Computed values

(0001) surface of GaN with three fluorine atoms for every four outermost gallium atoms, surface Ga atom (bonded to 3 N and F; 1.8 Å below the surface's top heavy atom; one of 6 alike) by r2SCAN on r2SCAN+rVV10 geometries (remark: the slab has an unscreened polarization field) => ground-state Bader charge of Ga 1.75 e, atoms-in-molecules (AIM) charge on Ga with the core vacancy present and its charge counted 2.07 e